Task: estimate the MACE-MPA-0 (machine-learned potential) result for Sc₂IrPd (#123).
Answer: formation enthalpy -0.98 eV atom⁻¹

Task: estimate the r2SCAN+D3(BJ) result for V₄C₂AsP₃ (#6).
Answer: formation enthalpy -0.51 eV atom⁻¹

Task: estimate the LDA result for BaCa₂S₃ (#71) (remark: doubtful: it includes the strain energy of another functional's geometry).
Answer: formation enthalpy -2.26 eV atom⁻¹

Q: What does LDA give for HfVPtS6 (P3m1) (remark: doubtful: it includes the strain energy of another functional's geometry)?
A: The formation enthalpy is -1.02 eV atom⁻¹.

Q: What does optB88-vdW give for TiNiCo₄ (#216)?
A: The formation enthalpy is -0.13 eV atom⁻¹.

Q: What does PET-OMat-S (machine-learned potential) give for LiSrAs (#129)?
A: The formation enthalpy is -1.03 eV atom⁻¹.

Task: estimate the PET-OMat-S (machine-learned potential) result for Cd₃HgSe₂Te₂ (#156).
Answer: formation enthalpy -0.44 eV atom⁻¹

Task: estimate the SCAN result for TiNb2Al2 (P4/mbm).
Answer: formation enthalpy -0.33 eV atom⁻¹

Q: What does RPA@r2SCAN give for ZnCu₃O₄ (#221)?
A: The formation enthalpy is -0.81 eV atom⁻¹.

Task: estimate the vdW-DF result for VO₃ (#166) (remark: doubtful: it includes the strain energy of another functional's geometry).
Answer: formation enthalpy -1.96 eV atom⁻¹

Q: What does rVV10 give for Rh₅Zn (#123)?
A: The formation enthalpy is -0.08 eV atom⁻¹.

Task: estimate the vdW-DF-cx result for SnSiC (#44).
Answer: formation enthalpy 0.57 eV atom⁻¹